First-principles data

Compound; Symmetry; System; Functional; Theoretical band gap [eV]
GaInSSe; P-6m2, no. 187; -; HSEsol; 1.10
In2Ga3P2As3; Imm2; -4.5% uniaxial strain along [001]; DFT (LDA); 0.23